First-principles data

Compound & Space group & Theory & Result \\
\hline
RaSr2S3 & P-3m1 & r²SCAN+rVV10 & nearest neighbours (Sr–S) 3.04 Å; nearest neighbours (Ra–S) 3.23 Å \\
AgSbF4 & I41md & r²SCAN & nearest neighbours (Sb–F) 1.97 Å; nearest neighbours (Ag–F) 2.39 Å \\
Y3RuBi & No. 11 & r²SCAN+rVV10 & nearest neighbours (Y–Ru) 2.69 Å; nearest neighbours (Y–Bi) 3.21 Å \\
La4Pt2Bi & No. 63 & r²SCAN & nearest neighbours (La–Pt) 2.91 Å; nearest neighbours (La–Bi) 3.30 Å \\
Ti5Ge2Sb & No. 140 & r²SCAN & nearest neighbours (Ti–Ge) 2.59 Å; nearest neighbours (Ti–Sb) 2.80 Å \\
Sr3Ca2Al5Sn & P-6m2 & r²SCAN & nearest neighbours (Al–Al) 2.70 Å; nearest neighbours (Sr–Al) 3.25 Å; nearest neighbours (Sr–Sn) 3.31 Å; nearest neighbours (Ca–Al) 3.52 Å \\
YCu2PuO2S2 & P4mm & r²SCAN & nearest neighbours (Y–O) 2.23 Å; nearest neighbours (Pu–O) 2.31 Å; nearest neighbours (Cu–S) 2.39 Å \\
BaFeRhP2 & No. 119 & r²SCAN & nearest neighbours (Fe–P) 2.31 Å; nearest neighbours (Rh–P) 2.31 Å; nearest neighbours (Ba–P) 3.42 Å \\
Ba3NiOs2O9 & No. 164 & r²SCAN+U & nearest neighbours (Os–O) 1.93 Å; nearest neighbours (Ni–O) 2.10 Å; nearest neighbours (Ba–O) 2.82 Å \\
Fe3Ni8 & C2/m & r²SCAN & nearest neighbours (Fe–Ni) 2.46 Å; nearest neighbours (Ni–Ni) 2.46 Å \\
Sc3IrB7 & No. 63 & r²SCAN & nearest neighbours (B–B) 1.75 Å; nearest neighbours (Ir–B) 2.24 Å; nearest neighbours (Sc–B) 2.45 Å \\
La2MnIr4Ga3 & P-4m2 & r²SCAN & nearest neighbours (Ir–Ga) 2.49 Å; nearest neighbours (Mn–Ir) 2.54 Å; nearest neighbours (La–Ga) 3.26 Å \\
Li2Mg2PdPtSn2 & P-4m2 & r²SCAN & nearest neighbours (Li–Mg) 2.78 Å; nearest neighbours (Mg–Pt) 2.78 Å; nearest neighbours (Li–Sn) 2.79 Å; nearest neighbours (Pd–Sn) 2.79 Å \\
Ca3Zn9Al2 & No. 71 & r²SCAN & nearest neighbours (Zn–Zn) 2.55 Å; nearest neighbours (Zn–Al) 2.61 Å; nearest neighbours (Ca–Zn) 3.03 Å \\
Fe3B2 & No. 71 & r²SCAN & nearest neighbours (B–B) 1.73 Å; nearest neighbours (Fe–B) 2.07 Å \\
Gd4N2S3 & No. 12 & r²SCAN & nearest neighbours (Gd–N) 2.16 Å; nearest neighbours (Gd–S) 2.76 Å \\
La3SiTe2 & No. 70 & r²SCAN+rVV10 & nearest neighbours (La–Si) 3.05 Å; nearest neighbours (La–Te) 3.21 Å \\
MgNiAl4 & No. 51 & r²SCAN & nearest neighbours (Ni–Al) 2.32 Å; nearest neighbours (Mg–Ni) 2.58 Å \\
HfNiAl2 & P4/mmm & r²SCAN & nearest neighbours (Ni–Al) 2.50 Å; nearest neighbours (Hf–Hf) 2.94 Å \\
Y2Cr3Si4 & No. 14 & r²SCAN & nearest neighbours (Si–Si) 2.51 Å; nearest neighbours (Cr–Si) 2.54 Å; nearest neighbours (Y–Si) 2.83 Å \\
ZnN6O14 & No. 43 & r²SCAN+rVV10 & nearest neighbours (N–O) 1.09 Å; nearest neighbours (Zn–O) 2.02 Å \\
C10H8Cl2Cu2N2 & P-1 & r²SCAN+rVV10 & nearest neighbours (H–C) 1.08 Å; nearest neighbours (N–C) 1.33 Å; nearest neighbours (N–Cu) 1.98 Å; nearest neighbours (Cu–Cl) 2.14 Å \\
Ag2Al & P21/m & r²SCAN & nearest neighbours (Ag–Al) 2.73 Å \\
Tl3Pb2NpTe6 & C2/m & r²SCAN+rVV10 & nearest neighbours (Np–Te) 3.05 Å; nearest neighbours (Pb–Te) 3.23 Å; nearest neighbours (Tl–Te) 3.32 Å \\